Simulation summary

DFT-r2SCAN predicts that TiW$_2$Re (112) in #71 has a r2SCAN E$_{ads}$(CO, molecular) of -2.49 eV.